First-principles data

Task: estimate the PET-MAD (a learned potential) result for the second form of the Σ3 (110) twist boundary in copper with sulfur at interstitial position 3 and the host atom at the compressed site removed.
Answer: average segregation energy per defect -0.84 eV and excess volume per unit area 0.820 Å

Task: estimate the HSE06 (on a learned potential's structure, mesh ang: 24) result for the P-doped W Σ3(112) GB (substitution at the open site).
Answer: average segregation energy per defect -1.17 eV